Computed values

Q: What does rev-vdW-DF2 give for CoH(PF3)4 on the Co/Si-terminated (100) surface of CoSi at an initial P coverage of 5.1 atoms nm⁻² (slab area 1.56 × 10⁻¹⁴ cm² per cell)?
A: The net Bader charge on the adsorbate is -0.10 e, the work function change on adsorption is -0.01 eV and the highest harmonic wavenumber of the adsorbate is 1933 cm-1.

Task: estimate the rev-vdW-DF2 result for atomic Cl adsorbed on Si-terminated PtSi(011) (axes b < a < c) precovered with 10.1 Pt per nm² (1.58 nm² cell) (remark: the surface itself rearranges; an adsorbed state may be short-lived).
Answer: net Bader charge on the adsorbate -0.38 e, work function change on adsorption 0.06 eV and highest harmonic wavenumber of the adsorbate 211 cm-1

Task: estimate the r2SCAN+rVV10 result for SiH2(NHtBu)2 adsorbed on bare bixbyite Y2O3(111) (associative (non-dissociative) adsorption at 0.52 nm⁻²).
Answer: net Bader charge on the adsorbate 0.00 e and vacuum level shift on adsorption -0.14 eV

Q: What does rev-vdW-DF2 give for adsorbed BH2 on Rh(211) bearing 1.7 preadsorbed 1,1,1,5,5,5-hexafluoroacetylacetonate (hfac) groups per nm² (1.78 nm² cell, hfac: hexafluoroacetylacetonate) (remark: the layer has a lower arrangement that the search missed; the search may have missed a lower arrangement of the layer)?
A: The net Bader charge on the adsorbate is 0.02 e, the work function change on adsorption is -0.01 eV and the highest harmonic wavenumber of the adsorbate is 1680 cm-1.

Task: estimate the rev-vdW-DF2 result for CH3CCHCCH on the Al-terminated (10-11) surface of Ni2Al3.
Answer: net Bader charge on the adsorbate -3.47 e, work function change on adsorption (one adsorbate per 1.21 nm²) 0.04 eV and highest harmonic wavenumber of the adsorbate 2961 cm-1

Task: estimate the rev-vdW-DF2 result for Ir(CH2CHCH2)(CO)3 adsorbed on the Ir(211) surface precovered with 2.2 × 10^14 CH2CHCH2/cm² (slab area 1.82 × 10⁻¹⁴ cm² per cell) (remark: it may split as it lands).
Answer: net Bader charge on the adsorbate -0.59 e, work function change on adsorption 0.39 eV and highest harmonic wavenumber of the adsorbate 3015 cm-1

Task: estimate the rev-vdW-DF2 result for CH2CC* on Al/Cu-terminated θ-CuAl2(101).
Answer: net Bader charge on the adsorbate -2.58 e, work function change on adsorption (one adsorbate per 1.41 nm²) -0.14 eV and highest harmonic wavenumber of the adsorbate 3086 cm-1

Q: What does r2SCAN+rVV10 give for Hf(NEtMe)4 adsorbed on bare Ta(110) (associative (non-dissociative) adsorption at 0.81 nm⁻²)?
A: The net Bader charge on the adsorbate is -0.69 e and the work function change on adsorption is -1.98 eV.